Simulation summary

| Formula | Space group | Functional | Formation energy [eV/atom] | observed |
|---|---|---|---|---|
| Cs3SrBiZrTe3 | P21/c | DFT-r2SCAN | -1.17 | - |
| LiPd2Ga | I4/mmm | DFT-r2SCAN | -0.70 | - |
| Zn2InNS2 | Cmc21 | r²SCAN+rVV10 | -0.67 | - |
| Sr3LaAgMn2O9 | P321 | DFT-r2SCAN | -2.61 | - |
| VWO4 | Pnc2 | r²SCAN+U | -2.29 | - |
| GaAl3As4 | P-43m | DFT-r2SCAN | -0.58 | - |
| NH6AsO4 | I-42d | DFT-r2SCAN | -0.93 | formation enthalpy = -1059.8 kJ/mol (single crystal, 298.15 K) |
| AcPb3 | Pm-3m | DFT-r2SCAN | -0.52 | - |
| AuInSiTe4 | C2 | DFT-r2SCAN | -0.19 | - |
| ScHSe | P-6m2 | DFT-r2SCAN | -1.41 | - |
| Ca2AgBiTe4 | P2/m | r²SCAN+rVV10 | -0.95 | - |
| TiTa4B10 | P6/mmm | DFT-r2SCAN | -0.78 | - |
| KHgSbTe3 | P21/c | DFT-r2SCAN | -0.49 | - |
| Sc2Cd2O | P-3m1 | r²SCAN+rVV10 | -1.40 | - |
| Mo3Al2Si4 | C222 | DFT-r2SCAN | -0.43 | - |
| NbSi2P4 | R3m | r²SCAN+D4 | -0.39 | - |